Simulation summary

1. double perovskite Sr2CaWO6 [#14]: r²SCAN energy above the ground-state hull 0.0 meV/atom, cohesive energy Ec 6.13 eV per atom, mass density 5.93 g/cm3, formation energy E_f calculated with spin–orbit coupling (SOC) -3.053 eV per atom